Calculated properties

* Ga3 Li1 [Pm-3m]: DFT (r2SCAN) energy of formation -0.16 eV per atom
* Ta6AlGaP [P-6]: WC (remark: doubtful: it includes the strain energy of another functional's geometry) energy of formation -0.40 eV per atom
* Se8 Sn1 Ta2 V1 [P3m1]: DFT (LDA) (remark: doubtful: it includes the strain energy of another functional's geometry) energy of formation -0.59 eV per atom
* Mn6 S1 Se1 Te4 [P3m1]: MACE-MPA-0 (machine-learned potential) energy of formation -0.22 eV per atom
* MgHg2Zn3S6 [Cm]: DFT (LDA) (remark: doubtful: it includes the strain energy of another functional's geometry) energy of formation -0.75 eV per atom
* Co4 Ga3 Mo1 [P4/mmm]: hybrid DFT (HSE06) (remark: doubtful: a missing or small moment may come from starting with too little spin, or none) energy of formation 0.07 eV per atom
* Co1 Fe4 Mn2 Pd1 [I4/mmm]: DFT (r2SCAN) (remark: doubtful: it includes the strain energy of another functional's geometry) energy of formation 0.24 eV per atom
* Ag1 Mn1 Se4 Ti1 [Imma]: MACE-MPA-0 (machine-learned potential) energy of formation -0.65 eV per atom
* CuCNS [P63mc]: RPA@r2SCAN energy of formation 0.14 eV per atom
* Al2 Co3 Ni1 Pt4 [Amm2]: DFT-PBEsol energy of formation -0.44 eV per atom
* Cl4 Cs1 K2 Tl1 [P2/m]: PET-OMat-S (machine-learned potential) energy of formation -1.86 eV per atom
* Al3 Ir1 Ta2 [P6<sub>3</sub>/mmc]: mBEEF energy of formation -0.62 eV per atom
* Ag4 Mn1 Pd3 [Immm]: BEEF-vdW (remark: doubtful: it includes the strain energy of another functional's geometry) energy of formation -0.10 eV per atom
* double perovskite Ba<sub>2</sub>ScTaO<sub>6</sub> [Fm-3m]: DFT-PBEsol energy of formation -3.33 eV per atom
* O6 Sc1 Sn2 Ta1 [P4/mmm]: DFT-PBEsol energy of formation -2.28 eV per atom
* La3 Mg1 Mn1 [Pm-3m]: DFT-PBEsol energy of formation 0.09 eV per atom
* Fe1 Ga1 Zr1 [P-62m]: DFT (r2SCAN) energy of formation -0.24 eV per atom
* AgGaS2 [P3m1]: PBEsol+D3 (remark: doubtful: it includes the strain energy of another functional's geometry) energy of formation -0.52 eV per atom [expt.: AgGaS2 (I-42d): formation enthalpy -302.8 kJ/mol (298 K, EMF)]
* Sb3 Se4 [R-3m]: r2SCAN+rVV10 (remark: doubtful: it includes the strain energy of another functional's geometry) energy of formation -0.18 eV per atom
* copper cadmium germanium selenide [P1]: SevenNet-l3i5 (machine-learned potential) energy of formation -0.34 eV per atom
* Zr3Fe2Cu [Cmmm]: DFT (LDA) (remark: doubtful: it includes the strain energy of another functional's geometry) energy of formation -0.22 eV per atom
* Bi1 In2 Lu1 Te4 [P2/m]: DFT-PBEsol energy of formation -0.53 eV per atom
* In3GaN2Sb2 [Pm]: DFT-PBEsol energy of formation 0.02 eV per atom
* Co3SiGe2 [P-3m1]: PET-OMat-S (machine-learned potential) energy of formation -0.13 eV per atom
* Ag2 Hg1 Se1 Si1 Te3 [Cm]: hybrid DFT (HSE06) energy of formation -0.24 eV per atom
* Cu1 In9 Ni5 [P31m]: DFT (r2SCAN) energy of formation -0.19 eV per atom
* O3 Ru1 Ti1 [R3c]: vdW-DF2 energy of formation -2.34 eV per atom
* Sc3Ni4Zn2 [C2/m]: DFT (LDA) (remark: doubtful: it includes the strain energy of another functional's geometry) energy of formation -0.43 eV per atom
* Mg1 Se5 Sr4 [I4/mmm]: OFR2 (remark: doubtful: it includes the strain energy of another functional's geometry) energy of formation -1.96 eV per atom
* Ni3Al4 [R-3m]: MACE-MPA-0 (machine-learned potential) energy of formation -0.31 eV per atom
* Ag1 Al1 Sn1 Te4 [I-4]: BEEF-vdW energy of formation -0.27 eV per atom
* Hf1 Nb1 S6 Sn1 [P-31m]: rev-vdW-DF2 energy of formation -1.06 eV per atom